Task: estimate the HSE06 result for LiScWMo2O8 [Cmc2_1].
Answer: E_f -2.35 eV/atom

Task: estimate the r²SCAN result for Ba3Ru2O10 [P3] (temperature: 300).
Answer: proportion of heat-carrying phonon scattering due to four-phonon interactions in an r2SCAN BTE calculation at room temperature 36.1 % and phonon MFP at 50% of cumulative κL at room temperature from the Boltzmann transport equation with r2SCAN 9.5 nm